crystal; space group; theory; remark; result
rock salt BaPo; -; the RPA on the volume (on PBEsol's orbitals); -; equilibrium volume V0 within the random phase approximation (RPA) 44.78 Å³/atom
OsReO6; P4/mmm; r²SCAN; -; bulk modulus K 259 GPa
GdRe4GeSi; Cmmm; r²SCAN; -; average volume per atom 16.3 Å³/atom
ZrLi2S3; C2/m, monoclinic; GGA-PBE; -; "crystal density 3.08 g/cm^3; energy above the convex hull of competing phases -58 meV per atom; atomisation energy per atom 4.62 eV/atom"
AgKPO4; C2/c, monoclinic; r²SCAN; -; calculated Eg^dir 0.91 eV
IrLu2Ge2; C2/m, monoclinic; r²SCAN; -; net magnetic moment μ 0.00 μB per atom
AgKRbF6; Cm, monoclinic; r²SCAN; -; calculated bandgap 0.67 eV
CaLi4S3; P-43m, cubic; HSE; -; calculated Eg^dir 2.32 eV
Al3AsP2; Cmc2_1, orthorhombic; r²SCAN; -; "crystal density 2.84 g/cm^3; energy above the convex hull of competing phases 7 meV per atom; atomisation energy per atom 4.11 eV/atom"
YLaN2; R-3m, rhombohedral; GGA-PBE; -; net magnetic moment μ 0.00 μB per atom
S3O5F6; P1, triclinic; r2SCAN+D4; -; formation enthalpy -1.57 eV/atom
TlSbTe2; C2/m, monoclinic; r2SCAN+rVV10; -; formation enthalpy -0.22 eV/atom
CrCo2Cl6; C2/m, monoclinic; r2SCAN+U+rVV10; -; formation enthalpy -1.14 eV/atom
Sn2Hf5Te3Se9; Cm, monoclinic; r2SCAN+rVV10; -; "crystal density 6.95 g/cm^3; energy above the convex hull of competing phases 35 meV per atom; atomisation energy per atom 5.00 eV/atom"
AlTm3S6; R3, rhombohedral; r²SCAN; 4f levels left out; calculated Eg^dir 3.09 eV
ZrKCsF6; P3m1, trigonal; r²SCAN; -; formation enthalpy -3.66 eV/atom
PdSr2LiH5; Pmmm, orthorhombic; r²SCAN; -; formation enthalpy -0.57 eV/atom
LiFeN; Pmn21; r²SCAN; -; net magnetic moment μ 0.00 μB per atom
Sc2Mg3Si3O12; Ia-3d, cubic; r²SCAN; -; high-frequency dielectric constant ε∞ (r2SCAN) 3.26
La2NCl3; P4_2/mcm, tetragonal; r²SCAN; -; high-frequency dielectric constant ε∞ (r2SCAN) 4.28
Hf3SbN; Cmcm; r2SCAN+rVV10; -; average volume per atom 17.3 Å³/atom
HgZnGeSe4; I-4; r2SCAN+rVV10; -; bulk modulus K 43 GPa
AlLuSe3; Pnma, orthorhombic; r2SCAN+rVV10; -; average volume per atom 25.6 Å³/atom
MnK2I4; I-42m, tetragonal; r2SCAN+U; the magnetic order is undecided; "max. atomic moment 4.54 Bohr magnetons; magnetisation μ0M 0.14 T; magnetic energy difference ΔE = E_other − EFM (lowest-energy other order) 0.0 meV per magnetic atom"
CrNa2N2; Ibam, orthorhombic; r²SCAN; -; net magnetic moment μ 0.00 μB per atom
HfThBa2O6; I4/m, tetragonal; r²SCAN; -; net magnetic moment μ 0.00 μB per atom
AuMgCsSe2; Cmme, orthorhombic; HSEsol; -; calculated bandgap 2.90 eV
AuCuLi2Te2; P-4m2, tetragonal; r²SCAN; -; net magnetic moment μ 0.00 μB per atom
RhSbO4; P-42_1m, tetragonal; r²SCAN; -; "crystal density 7.15 g/cm^3; energy above the convex hull of competing phases 6 meV per atom; atomisation energy per atom 4.52 eV/atom"
AlYC; P4/nmm, tetragonal; r²SCAN; -; average volume per atom 16.8 Å³/atom
BiScGd; I4/mmm, tetragonal; r²SCAN; -; formation enthalpy -0.78 eV/atom
β-Nb2C; P-31m; r²SCAN; -; average volume per atom 14.1 Å³/atom